Calculated properties

| Compound | Case | Theory | Remark | Result |
|---|---|---|---|---|
| tBuOH adsorbed on α-cristobalite SiO2(101) with 2.4 OSiMe3 and 2.4 OH per nm² | coverage 0.61 per nm², intact | ωB97M-V//r2SCAN+rVV10 | not checked against measurements; distant slab atoms move, so it may depend on the cell's size; one of several forms of this termination | adsorption energy (negative if bound) -0.75 eV |
| acetic acid adsorbed on a free monolayer of WSe2 | coverage 0.66 per nm², intact | r2SCAN+rVV10 | not checked against measurements | adsorption energy (negative if bound) -0.31 eV |
| SiI3N(CH3)2 adsorbed on Si-terminated ZrSi2(021) (axes c < a < b) | - | rev-vdW-DF2 | this method missed its lab check; some starts fell apart, so it may be short-lived | adsorption energy E<sub>ads</sub> (negative = bound) -1.07 eV; ΔE<sub>form</sub> against gas-phase CH<sub>4</sub>, NH<sub>3</sub>, SiH<sub>4</sub>, HI and H<sub>2</sub> -1.73 eV |
| SiMe3(NMe2) adsorbed on fluorinated α-Al2O3(0001), with 15.3 bridging F per nm² | non-dissociative adsorption, θ = 0.73 nm⁻² | RPA@PBEsol//r2SCAN+rVV10 | not checked against measurements | adsorption energy (negative if bound) -0.30 eV |
| TaCl<sub>5</sub> on hydroxylated bixbyite Y<sub>2</sub>O<sub>3</sub>(111) with 3.1 bridging OH per nm² | non-dissociative adsorption, θ = 0.52 nm⁻² | RPBE-D3//r2SCAN+rVV10 | not checked against measurements; at best metastable, as a reacted form is lower in r2SCAN+rVV10; a bond of the surface opens | adsorption energy (negative if bound) -3.51 eV |
| Ni(iPr-amd)2 adsorbed on Si-terminated NiSi2(111) | iPr-amd: N,N'-diisopropylacetamidinate | r2SCAN+rVV10//rev-vdW-DF2 | the same calculation in rev-vdW-DF2 missed its lab check | adsorption energy E<sub>ads</sub> (negative = bound) -3.35 eV; formation energy (reference phases: Ni(s), CH<sub>4</sub>(g), NH<sub>3</sub>(g), H<sub>2</sub>(g)) 13.49 eV |
| EtSH adsorbed on fluorinated rutile TiO2(110), with 5.2 terminal F and 5.2 bridging F per nm² | non-dissociative adsorption, θ = 0.87 nm⁻² | r2SCAN+rVV10 | not checked against measurements; depends on the slab's thickness; the surface is metastable, as it has a lower form | adsorption energy (negative if bound) -0.45 eV |
| CH3CCH adsorbed on Al-terminated Al3Ti(110) | - | rev-vdW-DF2 | this method missed its lab check | adsorption energy E<sub>ads</sub> (negative = bound) -2.07 eV; ΔE<sub>f</sub> [CH<sub>4</sub>(g)/H<sub>2</sub>(g) reference] 2.76 eV |
| aniline adsorbed on AlN(0001), with NH2 on three in four of the top Al atoms and NH3 on the rest | non-dissociative adsorption, θ = 1.00 nm⁻² | HSE06-D3//r2SCAN+rVV10 | not checked against measurements; the slab has an unscreened polarization field | adsorption energy (negative if bound) -0.64 eV |
| BH<sub>2</sub>F/Rh(111) adsorption system | - | RPBE//rev-vdW-DF2 | the same calculation in rev-vdW-DF2 missed its lab check; some starts fell apart, so it may be short-lived | adsorption energy E<sub>ads</sub> (negative = bound) 0.03 eV; formation energy (gas-phase references: BH<sub>3</sub>, HF, H<sub>2</sub>) -1.29 eV |
| AlCl3/β-Ga2O3(010) adsorption system, bare surface | coverage 0.73 × 10¹⁴ cm⁻², molecular state | RPA@PBEsol//r2SCAN+rVV10 | not checked against measurements; counts from the monomer, though the vapour can be largely dimers; the surface is metastable, as it has a lower form; at best metastable, as a reacted form is lower in r2SCAN+rVV10 | adsorption energy (negative if bound) -3.27 eV |
| (2,4-dimethylpentadienyl)(ethylcyclopentadienyl)ruthenium adsorbed on 4H-SiC(0001), with one OH on each top Si atom | non-dissociative adsorption, θ = 1.02 nm⁻² | r2SCAN+rVV10 | not checked against measurements; an idealized termination | adsorption energy (negative if bound) -0.77 eV |
| Co(CO)<sub>3</sub>(NO) on an otherwise clean Ru(0001) surface | non-dissociative adsorption, θ = 0.99 nm⁻² | rev-vdW-DF2 | the same calculation in r2SCAN+rVV10 missed its lab check; partly dissociated, with a bond stretched by over 18% | adsorption energy (negative if bound) -3.63 eV |
| Al(CH<sub>3</sub>)Cl<sub>2</sub>/RuAl(100) (Al-terminated) | - | rev-vdW-DF2 | this method missed its lab check | adsorption energy E<sub>ads</sub> (negative = bound) -2.19 eV; formation energy (reference phases: Al(s), CH<sub>4</sub>(g), HCl(g), H<sub>2</sub>(g)) -3.73 eV |
| TMA precursor adsorbed on bare Cu(110) | non-dissociative adsorption, θ = 0.93 nm⁻² | r2SCAN+rVV10 | this method missed its lab check; counts from the monomer, though the vapour can be largely dimers | adsorption energy (negative if bound) -1.88 eV |
| Cl adatom on NH<sub>2</sub>/H-terminated Si(100)-(2×1) (one of each per dimer, all NH<sub>2</sub> on the same side of the row) | 0.85 adsorbates per nm² | RPBE-D3//r2SCAN+rVV10 | not checked against measurements; a self-trapped state could be lower; the gap nearly closes, so it's sensitive to the cell and method; a bond of the surface opens | adsorption energy (negative if bound) -2.05 eV; ΔE<sub>ads</sub> relative to ½ Cl<sub>2</sub>(g) -0.75 eV |
| dimethylaluminum chloride on clean W(110) | non-dissociative adsorption, θ = 0.88 nm⁻² | RPA@PBEsol//r2SCAN+rVV10 | not checked against measurements; the RPA's k-mesh may be too coarse; counts from the monomer, though the vapour can be largely dimers; at best metastable, as a reacted form is lower in r2SCAN+rVV10 | adsorption energy (negative if bound) -1.82 eV |
| PH<sub>3</sub> adsorbed on a bare MgO(100) slab | non-dissociative adsorption, θ = 0.71 nm⁻² | rev-vdW-DF2//r2SCAN+rVV10 | not checked against measurements | adsorption energy (negative if bound) -0.27 eV |
| Al(N(CH3)2)2(EtCp) adsorbed on Al/Ir-terminated IrAl(110) | - | r2SCAN+rVV10//rev-vdW-DF2 | the same calculation in rev-vdW-DF2 missed its lab check | adsorption energy E<sub>ads</sub> (negative = bound) -4.18 eV; formation energy (reference phases: Al(s), CH<sub>4</sub>(g), NH<sub>3</sub>(g), H<sub>2</sub>(g)) 7.52 eV |
| SiCl<sub>4</sub> on a Si<sub>0.5</sub>Ge<sub>0.5</sub>(100) slab with Si-bound OH and Ge-bound H on each dimer, on alternating sides of the row | non-dissociative adsorption, θ = 0.82 nm⁻² | ωB97M-V//r2SCAN+rVV10 | not checked against measurements; one random arrangement of the alloy | adsorption energy (negative if bound) -0.40 eV |
| SiCl4 adsorbed on hydroxylated monoclinic HfO2(-111), with 2.3 terminal OH and 2.3 bridging OH per nm² | coverage 0.76 per nm², intact | ωB97M-V//r2SCAN+rVV10 | not checked against measurements; at best metastable, as a reacted form is lower in r2SCAN+rVV10 | adsorption energy (negative if bound) -1.40 eV |
| SiMe3(NMe2) adsorbed on bare β-Mo2N(001) | non-dissociative adsorption, θ = 0.69 nm⁻² | r2SCAN+rVV10 | this method missed its lab check; the surface is metastable, as it has a lower form | adsorption energy (negative if bound) -1.63 eV |
| SiH<sub>4</sub>/Ge(100)-p(2×2), clean surface with buckled dimers | non-dissociative adsorption, θ = 0.78 nm⁻² | r2SCAN+rVV10 | this method missed its lab check | adsorption energy (negative if bound) -0.37 eV |
| O* on clean In<sub>0.5</sub>Ga<sub>0.5</sub>As(110) | 0.69 adsorbates per nm² | HSE06-D3//r2SCAN+rVV10 | the same calculation in r2SCAN+rVV10 missed its lab check; the alloy is an ordered stand-in; a bond of the surface opens | adsorption energy (negative if bound) -4.31 eV; ΔE<sub>ads</sub> relative to ½ O<sub>2</sub>(g) -1.59 eV |
| HNMe2 adsorbed on bare rutile SnO2(110) | non-dissociative adsorption, θ = 0.78 nm⁻² | r2SCAN+rVV10 | depends on the slab's thickness | adsorption energy (negative if bound) -2.39 eV |
| SiCl<sub>4</sub> adsorption on fluorinated bixbyite In<sub>2</sub>O<sub>3</sub>(111), bridging F coverage 3.4 nm⁻² | non-dissociative adsorption, θ = 0.56 nm⁻² | rev-vdW-DF2//r2SCAN+rVV10 | not checked against measurements; at best metastable, as a reacted form is lower in r2SCAN+rVV10; a bond of the surface opens | adsorption energy (negative if bound) -0.68 eV |
| CH<sub>3</sub>NH<sub>2</sub> adsorbed on Si-terminated TiSi<sub>2</sub>(111) (Strukturbericht C54) | - | optB88-vdW//rev-vdW-DF2 | the same calculation in rev-vdW-DF2 missed its lab check | adsorption energy E<sub>ads</sub> (negative = bound) -0.87 eV; formation energy (gas-phase references: CH<sub>4</sub>, NH<sub>3</sub>, H<sub>2</sub>) 0.16 eV |
| HF on p(2×2)-O/Pt(111), 0.25 ML O in fcc hollows | non-dissociative adsorption, θ = 0.94 nm⁻² | r2SCAN+rVV10 | not checked against measurements | adsorption energy (negative if bound) -0.32 eV |
| HF adsorbed on bare Al(111) | coverage 0.91 per nm², intact | rev-vdW-DF2 | the same calculation in r2SCAN+rVV10 missed its lab check | adsorption energy (negative if bound) -0.16 eV |
| Mo(C6H6)(CO)3 adsorbed on Mo(110) | - | r2SCAN+rVV10//rev-vdW-DF2 | the same calculation in rev-vdW-DF2 missed its lab check | adsorption energy E<sub>ads</sub> (negative = bound) -5.86 eV; formation energy (reference phases: Mo(s), CH<sub>4</sub>(g), H<sub>2</sub>O(g), H<sub>2</sub>(g)) 8.16 eV |
| HfI<sub>4</sub> on Ta-ended bare θ-TaN(0001) | non-dissociative adsorption, θ = 1.12 nm⁻² | rev-vdW-DF2 | the same calculation in r2SCAN+rVV10 missed its lab check; partly dissociated, with a bond stretched by over 18%; the surface is metastable, as it has a lower form | adsorption energy (negative if bound) -5.73 eV |
| GaEt3 adsorbed on amorphous Si3N4 with 4.3 NH2 and 4.3 NH per nm² | non-dissociative adsorption, θ = 0.86 nm⁻² | r2SCAN+rVV10 | not checked against measurements; one small patch, and a learned potential made the glass; the surface is metastable, as it has a lower form | adsorption energy (negative if bound) -1.36 eV |